{"formula": "amorphous indium gallium zinc oxide with an atomic ratio of In:Ga:Zn = 2:1:3", "case": "O atom (bonded to 2 In, 1 Ga and 1 Zn; to 1 In, 1 Ga and 1 Zn without the defect; 3.89 Å from the defect) at interstitial H (charge -1; as H on metal; nearest metals Ga at 1.6 Å, Zn at 1.9 Å, Zn at 3.1 Å, In at 3.2 Å and In at 3.3 Å)", "xc": "DFT (r2SCAN)", "remark": "not checked against measurements; a learned potential made the glass; usually not the lowest form at this charge; includes a lasting rearrangement of the glass; without the cell's charged background, about 0.2 eV higher per unit of positive charge; with the core hole its sign may differ", "initial-state contribution to the O 1s binding energy shift from the average over O atoms in the defect-free film [eV]": 0.21, "initial-state chemical shift of the O 1s XPS binding energy from the same atom's defect-free value [eV]": 0.20}
{"formula": "hafnon (hafnium(IV) silicate)", "case": "Sn(Hf), charge -1, spin 1/2, about D2d symmetry, nucleus: O with 1 Si at 1.61 Å, 1 Hf at 2.08 Å and 1 Sn at 2.39 Å, 2.39 Å from the atom with the most spin, mean of 4 alike", "xc": "DD-PBE0 on HSE06 geometries", "remark": "this charge is never the stable one", "isotropic hyperfine parameter a for ¹⁷O [MHz]": -27.6, "¹⁷O anisotropic HFCC A_aniso (A∥ = A_iso + 2A_aniso) [MHz]": -6.43, "oxygen-17 quadrupole coupling constant (QCC) [MHz]": -3.22, "N↑ − N↓ in the atom's Voronoi cell [electrons]": 0.044}
{"formula": "the aqueous cleavage of the Si-C bond of Si(OH)3-CH3 (a cluster model of a low-k organosilicate) by OH⁻", "case": "2 further explicit waters, etchant at 1 mol/L, associative path", "xc": "B3LYP-D4/C-PCM", "remark": "this method missed its lab check; B3LYP-D4 and ωB97M-V disagree, so the saddle may be misplaced", "G(top) − G(bottom) at 25 °C for the two points that set the ωB97M-V barrier [kJ mol⁻¹]": 152.6}
{"formula": "FeF3(01-12) slab at its fivefold-coordinated site", "case": "reaction Fe* + 3 F* + 3 Hhfac(g) → Fe vacancy + Fe(hfac)3(g) + 3 HF(g) at a top Fe atom (originally bonded to 5 F), 1.33 nm² slab cell", "xc": "r2SCAN+rVV10", "remark": "this method missed its lab check on which materials etch; another spin state is close in energy", "overall energy of reaction per atom etched [eV]": 3.26}